Calculated properties

vdW-DF run on ScInZnSe3 (Cmcm), (110) surface plane, 11.2 Å film finished: EA = 3.4 eV